DFT results

We ran PET-OMat-S (machine-learned potential) on an As dopant on a N site (As(N)) in rock-salt yttrium nitride in #225 (on 1 of 27 sublattice sites) and found that its energy of substitution is 3.1 eV.
When a Lu dopant on a Ba site (Lu(Ba)) in Ruddlesden-Popper ZrBa2O4 in #139 (on 1 of 10 sublattice sites) is calculated with BLYP (remark: doubtful), the total spin moment ms of the cell is 0.006 Bohr magnetons and the highest spin magnetic moment among all atomic sites is 0.001 Bohr magnetons.
When a (101) slab of tetragonal PtZr4Si in #124 (t_film = 8.3 Å) is calculated with PET-MAD-S 1.6 (machine-learned potential), the surface energy σ is 1.9 J m⁻².
When a neutral S vacancy defect (Vac(S)) (site 4 of 6) in rhombohedral Cd7S6Se in #160 (vs. pure elements, 42 atoms/cell) is calculated with PET-MAD-S 1.6+D3(BJ) (machine-learned potential), the formation energy E_f is 3.1 eV.
When a neutral interstitial C atom (C(i)) in tetragonal tantalum phosphide in #109 (36-site supercell, μ_Ta at the Ta-rich limit) is calculated with r2SCAN+D3(BJ) (remark: doubtful), the formation energy E_f is 3.3 eV.
We ran DFT-r2SCAN on Sb substituting for Ge in Mg3Sc3CuGe2 in P31m (1 in 6) and found that its unit-cell edge length a is 7.035 Å, its lattice constant c is 4.051 Å, its average of the 9 shortest interatomic distances from the doping site is 2.941 Å and its per-atom volume change ΔV/V0 is 1.894 %.
When the (11-20) surface of TiNbAlN in P-6m2 (7.5 Å film) is calculated with DFT-r2SCAN, the surface energy σ is 2.3 J m⁻².
We ran DFT-HSE06 on a neutral Al-on-P antisite defect (Al(P)) (site 3 of 4) in monoclinic AlIn7P4As4 in #6 (vs. pure elements, 32 atoms/cell) (remark: doubtful: it includes the strain energy of another functional's geometry) and found that its formation energy E_f is 2.7 eV.
We ran DFT-HSE06 on a Ti dopant on a Hf site (Ti(Hf)) (site 2 of 2) in hexagonal Hf3BaN4 in #194 (on 1 of 18 sublattice sites) and found that its density of states N(E) averaged over approximately EF ± 0.4 eV is 0.225 states/eV per atom.
When trigonal In2AuNi in #164 is calculated with DFT-HSE06 (remark: doubtful: it includes the strain energy of another functional's geometry), the heat of formation is -0.2 eV atom⁻¹.
When an As dopant on a S site (As(S)) (next to 1 Mg and 3 Mn) in rhombohedral Mn3CrMg2S8 in #166 (on 1 of 16 sublattice sites) is calculated with DFT-HSE06 (remark: doubtful: it includes the strain energy of another functional's geometry), the energy of substitution is 1.3 eV.
We ran r2SCAN+SOC on a Pb dopant on an In site (Pb(In)) (next to 3 Cu, 6 In and 2 Ni) in trigonal In3CuNi in #156 (on 1 of 18 sublattice sites) (remark: doubtful: it includes the strain energy of another functional's geometry) and found that its energy of substitution is 0.9 eV.